{"formula": "InGaAl8As4Sb6", "sg": "Pm", "xc": "r2SCAN", "mh* (harmonic average over directions) [m_e]": 0.193, "optical transition energy (median) [eV]": 4.113, "alloy formation enthalpy from the R3m parent compounds InAl4As2Sb3 and GaAl4As2Sb3 [meV per atom]": 0.087}
{"formula": "monoclinic HfSe2", "sg": "C2/m", "xc": "GLLB-SC", "mh* (harmonic average over directions) [m_e]": 0.311}
{"formula": "triclinic ordered InAs0.4P0.4Sb0.2", "sg": "P1", "xc": "r2SCAN", "mh* (harmonic average over directions) [m_e]": 0.077, "alloy formation enthalpy from the I-4 parent compounds In5As4Sb and In5P4Sb [meV per atom]": 1.468}
{"formula": "monoclinic Cs2AcBiTe4", "sg": "P2/m", "xc": "HSE06", "mh* (harmonic average over directions) [m_e]": 0.601}
{"formula": "monoclinic Cd6SSe4Te", "sg": "C2", "xc": "r2SCAN+SOC", "mh* (harmonic average over directions) [m_e]": 0.231}
{"formula": "orthorhombic K2TeI2Br2", "sg": "Fmmm", "xc": "r2SCAN", "mh* (harmonic average over directions) [m_e]": 1.893, "shear modulus (VRH average) [GPa]": 5.28, "E_Hill [GPa]": 13.71, "alloy formation enthalpy from the I4/mmm parent compounds K2TeI4 and K2TeBr4 [meV per atom]": -4.937, "Poisson's ratio (Voigt–Reuss–Hill average)": 0.299, "isotropic aggregate VP [km/s]": 2.225}
{"formula": "Cd2Zn4STe5", "sg": "Cm", "xc": "r2SCAN", "mh* (harmonic average over directions) [m_e]": 0.251}
{"formula": "CuAgB2S4", "sg": "I-4", "xc": "PBEsol", "mh* (harmonic average over directions) [m_e]": 0.743, "shear modulus (VRH average) [GPa]": 46.42, "E_Hill [GPa]": 122.8, "highest zone-center phonon frequency of the computed cell [cm⁻¹]": 648.9, "alloy formation enthalpy from the I-42d parent compounds CuBS2 and AgBS2 [meV per atom]": 27.46, "Poisson's ratio (Voigt–Reuss–Hill average)": 0.323}
{"formula": "monoclinic ordered ZnGeP1.5As0.5", "sg": "C2", "xc": "HSE12", "mh* (harmonic average over directions) [m_e]": 0.238}
{"formula": "cubic Ce2SO3", "sg": "Pn-3m", "xc": "PBEsol", "mh* (harmonic average over directions) [m_e]": 1.187, "highest zone-center phonon frequency of the computed cell [cm⁻¹]": 443.4}
{"formula": "orthorhombic ordered PbSe0.8Te0.2", "sg": "Immm", "xc": "r2SCAN", "mh* (harmonic average over directions) [m_e]": 0.130}
{"formula": "rhombohedral Cu2TeCl6", "sg": "R-3", "xc": "LDA", "remark": "doubtful", "mh* (harmonic average over directions) [m_e]": 4.929}
{"formula": "SrCaSi", "sg": "F-43m", "xc": "PBEsol", "mh* (harmonic average over directions) [m_e]": 0.505, "shear modulus (VRH average) [GPa]": 20.20, "E_Hill [GPa]": 50.72, "elastic tensor component C11 [GPa]": 75.91, "elastic tensor component C12 [GPa]": 13.92}
{"formula": "monoclinic SnGeZrF8", "sg": "Cm", "xc": "HSE06", "mh* (harmonic average over directions) [m_e]": 1.383}
{"formula": "Cu2InAlTe4", "sg": "I-4", "xc": "r2SCAN+D4", "mh* (harmonic average over directions) [m_e]": 0.230}
{"formula": "orthorhombic CsBi2F7", "sg": "Cmmm", "xc": "OFR2", "mh* (harmonic average over directions) [m_e]": 0.766}
{"formula": "hexagonal MoTe2", "sg": "P-6m2", "case": "two-dimensional (2D) nanosheet, 2 monolayers", "xc": "rVV10", "mh* (harmonic average over directions) [m_e]": 3.259}
{"formula": "La4SSe5", "sg": "Immm", "xc": "PBEsol", "remark": "doubtful", "mh* (harmonic average over directions) [m_e]": 0.698}
{"formula": "cubic Y3ScRh4Te4", "sg": "P-43m", "xc": "r2SCAN", "mh* (harmonic average over directions) [m_e]": 0.167, "alloy formation enthalpy from the F-43m parent compounds ScRhTe and YRhTe [meV per atom]": 5.981}
{"formula": "Be2GeSiAs4", "sg": "I-4", "xc": "OFR2", "mh* (harmonic average over directions) [m_e]": 0.215}
{"formula": "monoclinic CaZrAsPO8", "sg": "Cm", "xc": "BEEF-vdW", "remark": "doubtful", "mh* (harmonic average over directions) [m_e]": 3.359}
{"formula": "monoclinic ordered SnS1.5Se0.5", "sg": "Cm", "xc": "LDA", "remark": "doubtful", "mh* (harmonic average over directions) [m_e]": 0.564}
{"formula": "orthorhombic IrPTe", "sg": "Pca21", "xc": "r2SCAN", "mh* (harmonic average over directions) [m_e]": 0.427}
{"formula": "tetragonal BaCaPb", "sg": "P4/nmm", "xc": "r2SCAN+rVV10", "mh* (harmonic average over directions) [m_e]": 0.310}
{"formula": "monoclinic SnGe5Se3Te3", "sg": "Cm", "xc": "r2SCAN", "remark": "doubtful: the gap is so narrow that the bands may be inverted", "mh* (harmonic average over directions) [m_e]": 0.072}
{"formula": "monoclinic LaYSc2O8", "sg": "Cm", "xc": "LDA", "remark": "doubtful", "mh* (harmonic average over directions) [m_e]": 2.384}
{"formula": "monoclinic Ba2Zn2PAsO", "sg": "Cm", "xc": "PBEsol", "remark": "doubtful", "mh* (harmonic average over directions) [m_e]": 0.408}
{"formula": "BaSbO3", "sg": "C2/m", "xc": "r2SCAN+rVV10", "remark": "doubtful", "mh* (harmonic average over directions) [m_e]": 0.603}
{"formula": "orthorhombic Mg2MnSe3", "sg": "Imm2", "xc": "PBEsol", "remark": "not the ground state; doubtful", "mh* (harmonic average over directions) [m_e]": 0.436}
{"formula": "monoclinic K2CdGeSe2S2", "sg": "C2", "xc": "r2SCAN", "remark": "doubtful", "mh* (harmonic average over directions) [m_e]": 0.880}
{"formula": "monoclinic KAuCl2", "sg": "C2/m", "xc": "GAM", "remark": "doubtful", "mh* (harmonic average over directions) [m_e]": 2.445}
{"formula": "monoclinic PoHgSe2", "sg": "C2/m", "case": "two-dimensional (2D) nanosheet, 3 monolayers", "xc": "rVV10", "mh* (harmonic average over directions) [m_e]": 0.403}